| Formula | System | Functional | Remark | ¹⁷O QCC (C_Q) [MHz] | Electric-field-gradient (EFG) asymmetry η |
|---|---|---|---|---|---|
| amorphous In-Ga-Zn oxide (In:Ga:Zn = 5:1:6) | O atom (bonded to 1 In, 1 Ga and 1 Zn; 2.83 Å from the defect) at an O vacancy holding two H (charge +2; as one H on metal and a hydroxyl; the missing O was bonded to 4 Zn; nearest metals Zn at 1.9 Å, Zn at 1.9 Å, Zn at 2.0 Å, Zn at 2.0 Å and Ga at 3.6 Å) | r2SCAN | such values missed their lab check; a learned potential made the glass | 4.81 | 0.30 |